Computed values

compound, symmetry, functional, atomic volume [Å3/atom]
dicesium selenide, "P63/mmc, hexagonal", rVV10, 40.9